Computed values

r2SCAN+rVV10 gives MoTe2 (P63mc, #186) an electron affinity EEA of the free-standing monolayer of 3.90 eV, a monolayer thickness excluding van der Waals radii of 3.59 Å, a strain ε of the layer when freed from the bulk of -0.2 %, a center-to-center distance between adjacent layers in the bulk of 7.18 Å and a distance of closest approach between atoms of different layers of 4.08 Å.
r2SCAN+rVV10 predicts that NbTeS4 (P-1, #2) has an electron affinity EEA of the free-standing monolayer of 4.71 eV, a monolayer thickness excluding van der Waals radii of 3.79 Å, a center-to-center distance between adjacent layers in the bulk of 5.55 Å and a distance of closest approach between atoms of different layers of 3.34 Å.
r2SCAN+rVV10 predicts that BSe (P-3m1) has an electron affinity EEA of the free-standing monolayer of 2.67 eV, a monolayer thickness excluding van der Waals radii of 3.52 Å, a strain ε of the layer when freed from the bulk of 0.0 %, a center-to-center distance between adjacent layers in the bulk of 7.17 Å and a distance of closest approach between atoms of different layers of 4.11 Å.
r2SCAN+rVV10 gives YTaS4 (C2/c, #15) an electron affinity EEA of the free-standing monolayer of 4.77 eV, a monolayer thickness excluding van der Waals radii of 5.71 Å, a center-to-center distance between adjacent layers in the bulk of 7.49 Å and a distance of closest approach between atoms of different layers of 3.46 Å.
r2SCAN+rVV10 predicts that GeSb2Te4 (R-3m, #166) has an electron affinity EEA of the free-standing monolayer of 4.17 eV, a monolayer thickness excluding van der Waals radii of 10.81 Å, a strain ε of the layer when freed from the bulk of -0.3 %, a center-to-center distance between adjacent layers in the bulk of 13.79 Å and a distance of closest approach between atoms of different layers of 3.89 Å.
r2SCAN+rVV10 gives Nd(NH2SO3)3·2H2O (P-1, #2) (remark: 4f levels left out) an electron affinity EEA of the free-standing monolayer of 1.23 eV, a monolayer thickness excluding van der Waals radii of 7.60 Å, a center-to-center distance between adjacent layers in the bulk of 7.88 Å and a distance of closest approach between atoms of different layers of 1.83 Å.
r2SCAN+rVV10 predicts that NpGeI6 (C2/m, #12) has an electron affinity EEA of the free-standing monolayer of 5.42 eV, a monolayer thickness excluding van der Waals radii of 4.15 Å, a center-to-center distance between adjacent layers in the bulk of 6.32 Å and a distance of closest approach between atoms of different layers of 4.24 Å.
r2SCAN+rVV10 predicts that ScOI (C2/m, #12) has an electron affinity EEA of the free-standing monolayer of 3.70 eV, a monolayer thickness excluding van der Waals radii of 6.44 Å, a strain ε of the layer when freed from the bulk of 0.0 %, a center-to-center distance between adjacent layers in the bulk of 9.64 Å and a distance of closest approach between atoms of different layers of 4.04 Å.
r2SCAN+rVV10 predicts that NbS2 (R3m, #160) (layer: kind 1 of 3) has an electron affinity EEA of the free-standing monolayer of 6.05 eV, a monolayer thickness excluding van der Waals radii of 3.12 Å, a center-to-center distance between adjacent layers in the bulk of 6.01 Å and a distance of closest approach between atoms of different layers of 3.46 Å.
r2SCAN+rVV10 predicts that MoS2 (P-6m2, #187) has an electron affinity EEA of the free-standing monolayer of 4.39 eV, a monolayer thickness excluding van der Waals radii of 3.11 Å, a strain ε of the layer when freed from the bulk of 0.0 %, a center-to-center distance between adjacent layers in the bulk of 6.81 Å and a distance of closest approach between atoms of different layers of 3.70 Å.
r2SCAN+rVV10 predicts that PbMgGe2Cl8 (P-1, #2) has an electron affinity EEA of the free-standing monolayer of 3.02 eV, a monolayer thickness excluding van der Waals radii of 5.55 Å, a center-to-center distance between adjacent layers in the bulk of 6.81 Å and a distance of closest approach between atoms of different layers of 3.02 Å.
r2SCAN+rVV10 predicts that LiCdI3 (C2/m, #12) has an electron affinity EEA of the free-standing monolayer of 3.26 eV, a monolayer thickness excluding van der Waals radii of 10.15 Å, a strain ε of the layer when freed from the bulk of -0.2 %, a center-to-center distance between adjacent layers in the bulk of 11.77 Å and a distance of closest approach between atoms of different layers of 4.19 Å.
r2SCAN+rVV10 predicts that LaBiOTe2 (P4/nmm, #129) has an electron affinity EEA of the free-standing monolayer of 4.52 eV, a monolayer thickness excluding van der Waals radii of 13.06 Å, a strain ε of the layer when freed from the bulk of -0.6 %, a center-to-center distance between adjacent layers in the bulk of 15.83 Å and a distance of closest approach between atoms of different layers of 3.68 Å.
r2SCAN+rVV10 predicts that Sb2TeS2 (R-3m) has an electron affinity EEA of the free-standing monolayer of 4.82 eV, a monolayer thickness excluding van der Waals radii of 6.93 Å, a strain ε of the layer when freed from the bulk of -0.4 %, a center-to-center distance between adjacent layers in the bulk of 9.61 Å and a distance of closest approach between atoms of different layers of 3.57 Å.
r2SCAN+rVV10 predicts that TaSe2 (R3m) has an electron affinity EEA of the free-standing monolayer of 5.38 eV, a monolayer thickness excluding van der Waals radii of 3.35 Å, a strain ε of the layer when freed from the bulk of 0.0 %, a center-to-center distance between adjacent layers in the bulk of 6.49 Å and a distance of closest approach between atoms of different layers of 3.72 Å.
r2SCAN+rVV10 gives Bi2Te2Se (R-3m, #166) an electron affinity EEA of the free-standing monolayer of 4.49 eV, a monolayer thickness excluding van der Waals radii of 7.24 Å, a strain ε of the layer when freed from the bulk of -0.4 %, a center-to-center distance between adjacent layers in the bulk of 10.31 Å and a distance of closest approach between atoms of different layers of 3.98 Å.
r2SCAN+rVV10 predicts that GeSbTe3 (R-3, #148) has an electron affinity EEA of the free-standing monolayer of 4.10 eV, a monolayer thickness excluding van der Waals radii of 3.96 Å, a strain ε of the layer when freed from the bulk of -0.4 %, a center-to-center distance between adjacent layers in the bulk of 7.15 Å and a distance of closest approach between atoms of different layers of 4.01 Å.
r2SCAN+rVV10 gives ThS2Br2 (C2/m, #12) an electron affinity EEA of the free-standing monolayer of 3.76 eV, a monolayer thickness excluding van der Waals radii of 4.15 Å, a center-to-center distance between adjacent layers in the bulk of 6.57 Å and a distance of closest approach between atoms of different layers of 3.71 Å.
r2SCAN+rVV10 predicts that AgSbO(SeO3)2 (Cmcm) has an electron affinity EEA of the free-standing monolayer of 2.84 eV, a monolayer thickness excluding van der Waals radii of 4.52 Å, a center-to-center distance between adjacent layers in the bulk of 5.36 Å and a distance of closest approach between atoms of different layers of 2.79 Å.
r2SCAN+rVV10 predicts that MnTi2S6 (C2/m, #12) has an electron affinity EEA of the free-standing monolayer of 5.73 eV, a monolayer thickness excluding van der Waals radii of 2.84 Å, a strain ε of the layer when freed from the bulk of 0.0 %, a center-to-center distance between adjacent layers in the bulk of 5.90 Å and a distance of closest approach between atoms of different layers of 3.65 Å.
r2SCAN+rVV10 gives TaS2 (P63/mmc) an electron affinity EEA of the free-standing monolayer of 5.91 eV, a monolayer thickness excluding van der Waals radii of 3.12 Å, a strain ε of the layer when freed from the bulk of 0.0 %, a center-to-center distance between adjacent layers in the bulk of 6.11 Å and a distance of closest approach between atoms of different layers of 3.55 Å.
r2SCAN+rVV10 gives CdI2 (P-3m1, #164) an electron affinity EEA of the free-standing monolayer of 3.73 eV, a monolayer thickness excluding van der Waals radii of 3.44 Å, a strain ε of the layer when freed from the bulk of 0.0 %, a center-to-center distance between adjacent layers in the bulk of 6.90 Å and a distance of closest approach between atoms of different layers of 4.24 Å.
r2SCAN+rVV10 predicts that Sb2S3 (R-3m) has an electron affinity EEA of the free-standing monolayer of 5.05 eV, a monolayer thickness excluding van der Waals radii of 6.49 Å, a strain ε of the layer when freed from the bulk of -0.2 %, a center-to-center distance between adjacent layers in the bulk of 9.29 Å and a distance of closest approach between atoms of different layers of 3.60 Å.
r2SCAN+rVV10 predicts that MgSnI4 (C2/m) has an electron affinity EEA of the free-standing monolayer of 3.23 eV, a monolayer thickness excluding van der Waals radii of 3.58 Å, a center-to-center distance between adjacent layers in the bulk of 6.92 Å and a distance of closest approach between atoms of different layers of 4.12 Å.
r2SCAN+rVV10 predicts that SnNb2Te4 (P21/c, #14) has an electron affinity EEA of the free-standing monolayer of 4.37 eV, a monolayer thickness excluding van der Waals radii of 3.78 Å, a center-to-center distance between adjacent layers in the bulk of 7.16 Å and a distance of closest approach between atoms of different layers of 3.84 Å.
r2SCAN+rVV10 predicts that Ba2SeI2 (R-3m) has an electron affinity EEA of the free-standing monolayer of 3.78 eV, a monolayer thickness excluding van der Waals radii of 7.59 Å, a strain ε of the layer when freed from the bulk of 0.0 %, a center-to-center distance between adjacent layers in the bulk of 10.89 Å and a distance of closest approach between atoms of different layers of 4.32 Å.
r2SCAN+rVV10 predicts that ordered Mg0.75Hg0.25Br2 (R-3m, #166) has an electron affinity EEA of the free-standing monolayer of 4.70 eV, a monolayer thickness excluding van der Waals radii of 3.08 Å, a strain ε of the layer when freed from the bulk of 0.0 %, a center-to-center distance between adjacent layers in the bulk of 6.29 Å and a distance of closest approach between atoms of different layers of 3.87 Å.
r2SCAN+rVV10 predicts that Cd2GeCl6 (P-31m, #162) has an electron affinity EEA of the free-standing monolayer of 3.27 eV, a monolayer thickness excluding van der Waals radii of 2.91 Å, a strain ε of the layer when freed from the bulk of -0.2 %, a center-to-center distance between adjacent layers in the bulk of 5.84 Å and a distance of closest approach between atoms of different layers of 3.65 Å.
r2SCAN+rVV10 predicts that C2H6O6P2Pu (P21/c, #14) has an electron affinity EEA of the free-standing monolayer of 4.44 eV, a net magnetic moment of the monolayer of 4 μB per formula unit, a monolayer thickness excluding van der Waals radii of 8.23 Å, a center-to-center distance between adjacent layers in the bulk of 7.97 Å and a distance of closest approach between atoms of different layers of 2.31 Å.
r2SCAN+rVV10 gives AuAlTe2 (Pccm) an electron affinity EEA of the free-standing monolayer of 3.34 eV, a monolayer thickness excluding van der Waals radii of 3.13 Å, a center-to-center distance between adjacent layers in the bulk of 5.29 Å and a distance of closest approach between atoms of different layers of 3.73 Å.
r2SCAN+rVV10 gives PbZrO3 (R-3) an electron affinity EEA of the free-standing monolayer of 1.15 eV, a monolayer thickness excluding van der Waals radii of 4.46 Å, a strain ε of the layer when freed from the bulk of -1.0 %, a center-to-center distance between adjacent layers in the bulk of 6.13 Å and a distance of closest approach between atoms of different layers of 3.31 Å.
r2SCAN+rVV10 gives In3(BF4)F2 (Cmcm, #63) an electron affinity EEA of the free-standing monolayer of 3.54 eV, a monolayer thickness excluding van der Waals radii of 5.83 Å, a center-to-center distance between adjacent layers in the bulk of 7.70 Å and a distance of closest approach between atoms of different layers of 3.13 Å.